Calculated properties

Task: estimate the r2SCAN result for KCuTiSeS2 in P21/m.
Answer: magnitude of e²qQ/h at the Cu site 4.47 MHz, highest nuclear quadrupole resonance frequency of copper 2.26 MHz, titanium electric field gradient (V_zz) -2.41 ×10²¹ V/m², electric field gradient asymmetry η at the titanium nucleus 0.54, magnitude of e²qQ/h at the Ti site 14.4 MHz and highest nuclear quadrupole resonance frequency of titanium 2.99 MHz